Calculated properties

Calculations on a single Mo adatom on W(110) with 0.25 ML Au substituted into the top layer with transition-state theory on r2SCAN+rVV10 (remark: not checked against measurements; the added element's arrangement is assumed; the prefactor is assumed, and may be tenfold off) yield a rate per path of exchange with a surface atom (25 °C) of 0.00019 s⁻¹, a rate per path of exchange with a surface atom (100 °C) of 0.39 s⁻¹, a rate per path of exchange with a surface atom (250 °C) of 2300 s⁻¹ and a rate per path of exchange with a surface atom (400 °C) of 290000 s⁻¹.
Calculations on (La, Cl) co-doped rutile TiO2 with 1 La replacing Ti and 1 Cl replacing O in 8 formula units (lowest arrangement found, stress-free, space group Imm2, the ideal rutile cell's axes a ≤ b, single domain at 0 K and fixed strain) with PBEsol (remark: the same calculation in r2SCAN+rVV10 missed its lab check; the cell is polar, so this may be a frozen ferroelectric's response; undoped rutile TiO2 comes out much too soft) yield a permittivity between fields of ±1 MV/cm (along b) of 61.1, a polarization induced by 1 MV/cm (along b, in the stiffer sense) of 5.31 μC/cm², an energy density stored at 1 MV/cm (along b, in the stiffer sense) of 2.55 J/cm³, a polarization induced by 1 MV/cm (along b, in the softer sense) of 5.34 μC/cm² and an energy density stored at 1 MV/cm (along b, in the softer sense) of 2.57 J/cm³.
With ωB97M-V//ωB97X-D3(BJ), we obtain for the gas-phase dissociative ionization e⁻ + CH2=C=O → CH2C + O⁺ + 2 e⁻ (parent molecule: ketene) (remark: unsure, as CCSD(T) disagrees) a thermochemical threshold energy at 0 K of 21.06 eV.
Calculations on the Σ11(113)[1-10] symmetric tilt GB in fcc Al with r2SCAN + Landauer transport (remark: this method missed its lab check) yield a specific resistance of 0.348 fΩ m², a mean electron reflection probability of 33.4 % and a Landauer conductance per area of 0.9584 ×10¹⁵ S/m².
Calculations on the transfer of N(CH3)2 from adsorbed Nb(N(CH3)2) onto the Si-terminated NbSi2(10-12) surface leaving Nb as an adatom with RPBE//rev-vdW-DF2 (remark: this method puts whole depositions too far uphill; the surface itself rearranges) yield a reaction energy (each species adsorbed separately) of 0.62 eV.
With scalar-relativistic r2SCAN, we obtain for an isolated pair of neutral H and Sb atoms (lowest electronic state found, spin-unrestricted) an expectation value of S² (0.25 Å apart) of 2.01, an expectation value of S² (0.3 Å apart) of 2.01, an expectation value of S² (0.35 Å apart) of 2.01, an expectation value of S² (0.4 Å apart) of 2.01, an expectation value of S² (0.45 Å apart) of 2.01 and an expectation value of S² (0.5 Å apart) of 2.01.
With HSE06, we obtain for O-deficient site (V_O) with 2 H added, close to the a-HfO2/a-InGa3Zn2O8 interface (2.0 Å into the amorphous HfO2 from interface 1) (remark: one site in one model; one charge is only metastable; this method missed its lab check) a transition level above valence band of amorphous InGa3Zn2O8 (+2/0) of 3.78 eV.
Calculations on Si2Cl6(a) → SiCl2SiCl3(a) + Cl(a) on NiSi(111)-Ni/Si with rev-vdW-DF2 (remark: not checked against measurements) yield a reaction energy (each species adsorbed separately) of -1.60 eV.
Calculations on the reaction Si-O + HF → Si-F + H-O of one molecule with one Si-O bond in organosilicate glass (SiCOH) with CH3/Si = 1/3 (Si30C10O55H30 model) (at one 1.63 Å bond picked for a low product, with the attacked Si bonded to 3 O and 1 C, and the leaving O to 2 Si at an angle of 151° to the bond) with PBE0-D3(BJ) on r2SCAN+rVV10 geometries (remark: the same calculation in r2SCAN+rVV10 missed its lab check on reaction energies; the glass is a bond-switching model) yield a reaction energy (from the free gas and the empty glass, negative if favourable) of -0.91 eV.
Calculations on the band of the scissor of NH2 bonded to Hf and Si (the higher in wavenumber of 2 such; one mode per cell) at the reacting site after the step N-H* + Hf(OMe)4 → N-Hf(OMe)3* + MeOH on β-Si3N4(0001) with 6.0 NH2 and 6.0 NH per nm² (1.5 nm² cell) with PBEsol (remark: not checked against measurements; the product may have lower forms; rough, from few k-points) yield an infrared intensity (per cell, summed over both in-plane directions) of 14 km/mol.
Calculations on the reaction AsH3(g) → AsH2* + H* (dissociative adsorption; AsH2 goes to the Si atom and H to the Ge atom) at neighbouring atoms of two dimers in one row (bare Si and bare Ge) on clean silicon (001) surface with a 2×1 reconstruction (2.36 nm² cell) with r2SCAN+rVV10 yield a zero-point correction to the activation barrier (from the adsorbed state) of -0.10 eV, a zero-point correction to the transition-state energy (relative to the separated reactants) of -0.02 eV and a zero-point correction to the adsorption energy before reaction of 0.08 eV.
With PBEsol on HSE06 geometries, we obtain for a pair made of a C dopant on an Al site and an Al vacancy in α-Al2O3 (R-3c) (charge +1, spin 3/2, about C1 symmetry, nucleus: C with 3 O at 1.28 to 1.29 Å, part of the defect, 6.51 Å from the atom with the most spin) (remark: a state with opposed spins is lower; the ground state is unsure) an isotropic ¹³C hyperfine coupling a of -0.09 MHz, an axial ¹³C hyperfine coupling b (A∥ = a + 2b) of 0.20 MHz and a net spin on the atom (in its Voronoi cell) of -0.001 electrons.